Simulation summary

1. α-cristobalite SiO2(101) with a single-silanol density of 4.9 nm⁻², band of the rock of CH3 bonded to N (mixed with the rock of CH3 bonded to C; rock of CH2 bonded to C and N; the higher in wavenumber of 2 such; 3 modes per cell) at the reacting site after the step O-H* + Hf(NEtMe)4 → O-Hf(NEtMe)3* + HNEtMe, slab model with a cell area of 1.6 nm²: r2SCAN+rVV10 (remark: not checked against measurements; the product may have lower forms) infrared intensity (per cell, field normal to the surface) 4.1 km/mol
2. Si(100)-(2×1):H with one H bonded to each Si of every dimer, band of the antisymmetric C-H stretch of CH3 bonded to N (the lower in wavenumber of 2 such; 5 modes per cell) at the reacting site after the step Si-H* + Hf(NEtMe)4 → Si-Hf(NEtMe)3* + HNEtMe, slab model with a cell area of 1.2 nm²: PBEsol (remark: not checked against measurements; the product may have lower forms) infrared intensity (per cell, field normal to the surface) 36 km/mol